Computed values

r2SCAN+rVV10 predicts that the reaction Cl(g) → Cl(surface) on Ge(111), with one Cl on each top Ge atom, after adsorbing 6.4 Cl per nm² (1.25 nm² cell) (remark: this method missed its lab check on metals; a rebuilt layer, which a real surface needn't reach) has a mean reaction energy (from zero up to this coverage) of -2.40 eV.

r2SCAN+rVV10 gives the reaction H2S(g) → S(surface) + H2(g) on initially bare Nb(110), after adsorbing 4.3 S per nm² (0.92 nm² cell) (remark: this method missed its lab check) a mean reaction energy (from zero up to this coverage) of -3.61 eV.